DFT results

- the gas-phase reaction Al(OtBu)3 + H2S → Al(OtBu)2(SH) + tBuOH: transition-state theory on ωB97M(2)//PBE0-D3(BJ) (remark: not checked against measurements; the saddle lies below the separated products; the reactants first form a complex; the barrier from the reactants' complex may be much higher) log10 k_eff (s⁻¹) per molecule at 100 Pa co-reactant pressure and 200 °C 4.2, log10 k_eff (s⁻¹) per molecule at 100 Pa co-reactant pressure and 300 °C 3.9, log10 k_eff (s⁻¹) per molecule at 100 Pa co-reactant pressure and 400 °C 3.7
- gas-phase reaction GeH4 + HF → GeH3F + H2: transition-state theory on CCSD(T)//PBE0-D3(BJ) (remark: not checked against measurements; a structure keeps a stray imaginary mode; the barrier from the reactants' complex may be much higher) log10 k_eff (s⁻¹) per molecule at 100 Pa co-reactant pressure and 200 °C -15.2, log10 k_eff (s⁻¹) per molecule at 100 Pa co-reactant pressure and 300 °C -11.8, log10 k_eff (s⁻¹) per molecule at 100 Pa co-reactant pressure and 400 °C -9.4